Calculated properties

Task: estimate the HSE06-D3(BJ)//r2SCAN+rVV10 result for the etch reaction LaF3(s) + 2 Htfac(g) → LaF(tfac)2(g) + 2 HF(g) (tfac = trifluoroacetylacetonate) of bulk solid phase of LaF3 (P-3c1) (remark: only r2SCAN+rVV10 has a lab check's verdict).
Answer: overall reaction energy per atom removed 3.56 eV

Q: What does RPBE//r2SCAN+rVV10 give for the reaction Zr* + 4 F* + 2 NMe3(g) → ZrF4(NMe3)2(g) at the added Zr atom (originally bonded to 6 F) on β-ZrF4(100) with one ZrF4 adunit (cell area 1.54 nm²) (remark: not checked against measurements)?
A: The overall reaction energy per atom removed is -1.01 eV.

Q: What does HSE06-D3(BJ)//r2SCAN+rVV10 give for the reaction Ni* + 2 Cl* + NMe3(g) → NiCl2(NMe3)(g) at the added Ni atom (originally bonded to 4 Cl) on NiCl2(10-14) with an extra NiCl2 formula unit (cell area 1.44 nm²) (remark: not checked against measurements)?
A: The overall reaction energy per atom removed is 0.08 eV.

Q: What does r2SCAN+rVV10 give for the etch reaction BaF2(s) + PMe3(g) → BaF2(PMe3)(g) of bulk solid phase of BaF2 (Fm-3m)?
A: The overall reaction energy per atom removed is 3.40 eV.

Q: What does RPBE//r2SCAN+rVV10 give for the reaction Hf* + 4 Cl* + CH3COOH(g) → Hf vacancy + HfCl3(CH3COO)(g) + HCl(g) at a top Hf atom (originally bonded to 4 O and 3 Cl) on chlorinated m-HfO2(-111) with 9.2 Cl/nm² (cell area 1.31 nm²) (remark: r2SCAN+rVV10 missed its lab check on which materials etch; includes the strain of a crowded layer; may include a rearrangement of the surface)?
A: The overall reaction energy per atom removed is -2.27 eV.

Task: estimate the RPBE//r2SCAN+rVV10 result for the reaction Co* + 2 H(Me2amd)(g) → Co vacancy holding 2 H + Co(Me2amd)2(g) (Me2amd = N,N'-dimethylacetamidinate) at a top Co atom (originally bonded to 5 O) on bare CoO(100) surface (cell area 1.42 nm²) (remark: r2SCAN+rVV10 missed its lab check on which materials etch; a structure isn't fully relaxed; another spin state is close in energy).
Answer: overall reaction energy per atom removed 0.01 eV

Task: estimate the rev-vdW-DF2//r2SCAN+rVV10 result for the reaction Zr* + 4 F* + 2 Hhfac(g) → Zr vacancy + ZrF2(hfac)2(g) + 2 HF(g) at a top Zr atom (originally bonded to 6 F; already out on the surface, 6.4 Å from its lattice site) on fluorinated monoclinic ZrO2(-111), with 18.0 F per nm² (in a rebuilt form of the surface, 1.33 nm² cell) (remark: r2SCAN+rVV10 missed its lab check on which materials etch; the last uptake includes an O atom's return to its site; the surface has many rebuilt forms, and lower ones may exist; the surface is metastable, as it has a lower form).
Answer: overall reaction energy per atom removed 1.80 eV

Task: estimate the RPBE//r2SCAN+rVV10 result for the reaction Mg* + 2 Cl* + Htfac(g) → Mg vacancy + MgCl(tfac)(g) + HCl(g) (tfac = trifluoroacetylacetonate) at a top Mg atom (originally bonded to 5 Cl) on MgCl2 (10-14) surface (cell area 1.56 nm²) (remark: r2SCAN+rVV10 missed its lab check on which materials etch).
Answer: overall reaction energy per atom removed 1.49 eV

Q: What does r2SCAN+rVV10 give for the etch reaction 1/2 Y2O3(s) + 3 CH3COOH(g) → Y(CH3COO)3(g) + 1.5 H2O(g) of bulk solid phase of Y2O3 (Ia-3)?
A: The overall reaction energy per atom removed is 0.38 eV.

Task: estimate the RPBE//r2SCAN+rVV10 result for the reaction Ga* + 3 F* + SiI4(g) → GaF2I(g) + SiFI3(g) at the added Ga atom (originally bonded to 6 F) on GaF3(01-12) with an extra GaF3 formula unit (cell area 2.01 nm²) (remark: r2SCAN+rVV10 missed its lab check on which materials etch).
Answer: overall reaction energy per atom removed -0.18 eV

Task: estimate the RPBE//r2SCAN+rVV10 result for the etch reaction InF3(s) + N2H4(g) → InF3(N2H4)(g) of bulk InF3 (R-3c) (remark: only r2SCAN+rVV10 has a lab check's verdict).
Answer: overall reaction energy per atom removed 0.79 eV

Q: What does RPBE//r2SCAN+rVV10 give for the reaction Sc* + 3 F* + 2 pyridine(g) → Sc vacancy + ScF3(py)2(g) (py = pyridine) at a top Sc atom (originally bonded to 6 F) on ScF3(100) at its sixfold site (1.62 nm² cell) (remark: not checked against measurements; includes a rearrangement of the surface; the vacancy's form may be peculiar to r2SCAN+rVV10)?
A: The overall reaction energy per atom removed is 2.33 eV.

Q: What does r2SCAN+rVV10 give for the reaction Hf* + 4 F* + Ga(NMe2)3(g) → Hf vacancy + HfF3(NMe2)(g) + GaF(NMe2)2(g) at a top Hf atom (originally bonded to 6 F) on non-crystalline HfOF2 (cell area 1.39 nm²) (remark: this method missed its lab check on which materials etch; one site of one small amorphous model)?
A: The overall reaction energy per atom removed is 3.32 eV.

Task: estimate the ωB97M-V//r2SCAN+rVV10 result for the reaction Al* + 3 F* + H2O(g) → Al vacancy + AlF2(OH)(g) + HF(g) at a top Al atom (originally bonded to 5 F) on fivefold-coordinated site on the α-AlF3 (01-12) surface (cell area 1.92 nm²) (remark: r2SCAN+rVV10 missed its lab check on which materials etch).
Answer: overall reaction energy per atom removed 5.90 eV

Task: estimate the rev-vdW-DF2//r2SCAN+rVV10 result for the reaction Al* + 3 F* + 3 CF3COOH(g) → Al vacancy + Al(CF3COO)3(g) + 3 HF(g) at a top Al atom (originally bonded to 3 O and 3 F) on fluorinated α-Al2O3(0001), with 15.3 F per nm² (1.37 nm² cell) (remark: r2SCAN+rVV10 missed its lab check on which materials etch).
Answer: overall reaction energy per atom removed 4.13 eV

Task: estimate the r2SCAN+rVV10 result for the reaction Mg* + 2 F* + 2 CH3CN(g) → Mg vacancy + MgF2(CH3CN)2(g) at a top Mg atom (originally bonded to 5 F) on MgF2 (110) surface (cell area 1.58 nm²) (remark: not checked against measurements).
Answer: overall reaction energy per atom removed 4.38 eV

Task: estimate the RPBE//r2SCAN+rVV10 result for the reaction Sr* + 2 F* + 2 CF3COOH(g) → Sr vacancy + Sr(CF3COO)2(g) + 2 HF(g) at a top Sr atom (originally bonded to 7 F) on SrF2(111) (1.29 nm² cell) (remark: r2SCAN+rVV10 missed its lab check on which materials etch).
Answer: overall reaction energy per atom removed 4.24 eV

Task: estimate the HSE06-D3(BJ)//r2SCAN+rVV10 result for the reaction Pd* + 2 Cl* + HBr(g) → Pd vacancy + PdClBr(g) + HCl(g) at a top Pd atom (originally bonded to 4 Cl) on (110)-oriented α-PdCl2 (cell area 1.55 nm²) (remark: r2SCAN+rVV10 missed its lab check on which materials etch; another spin state is close in energy).
Answer: overall reaction energy per atom removed 5.31 eV

Q: What does HSE06-D3(BJ)//r2SCAN+rVV10 give for the reaction La* + 3 HCl(g) + PMe3(g) → La vacancy holding 3 H + LaCl3(PMe3)(g) at a top La atom (originally bonded to 6 O) on clean h-La2O3(0001) (cell area 1.20 nm²) (remark: not checked against measurements)?
A: The overall reaction energy per atom removed is -2.31 eV.

Task: estimate the rev-vdW-DF2//r2SCAN+rVV10 result for the reaction Sn* + 4 F* + DME(g) → Sn vacancy + SnF4(DME)(g) (DME = 1,2-dimethoxyethane) at a top Sn atom (originally bonded to 5 O and 1 F) on rutile SnO2(110) fluorinated to a coverage of 9.3 F atoms/nm² (cell area 1.29 nm²) (remark: not checked against measurements; sensitive to the slab's thickness).
Answer: overall reaction energy per atom removed 3.33 eV

Q: What does HSE06-D3(BJ)//r2SCAN+rVV10 give for the etch reaction LaCl3(s) + H(Me2amd)(g) → LaCl2(Me2amd)(g) + HCl(g) (Me2amd = N,N'-dimethylacetamidinate) of bulk solid phase of LaCl3 (P63/m) (remark: only r2SCAN+rVV10 has a lab check's verdict)?
A: The overall reaction energy per atom removed is 3.77 eV.

Task: estimate the r2SCAN+rVV10 result for the etch reaction Rh(s) + 3 Hacac(g) → Rh(acac)3(g) + 1.5 H2(g) of elemental Rh in bulk form (Fm-3m).
Answer: overall reaction energy per atom removed 0.58 eV

Task: estimate the ωB97M-V//r2SCAN+rVV10 result for the reaction Ti* + 4 F* + 3 Ga(NMe2)3(g) → Ti vacancy + TiF(NMe2)3(g) + 3 GaF(NMe2)2(g) at a top Ti atom (originally bonded to 4 O and 2 F) on fluorinated anatase TiO2(101), with 10.3 F per nm² (1.16 nm² cell) (remark: r2SCAN+rVV10 missed its lab check on which materials etch).
Answer: overall reaction energy per atom removed 4.34 eV

Q: What does rev-vdW-DF2//r2SCAN+rVV10 give for the etch reaction NiF2(s) + pyridine(g) → NiF2(py)(g) (py = pyridine) of bulk NiF2 (P42/mnm) (remark: only r2SCAN+rVV10 has a lab check's verdict)?
A: The overall reaction energy per atom removed is 1.19 eV.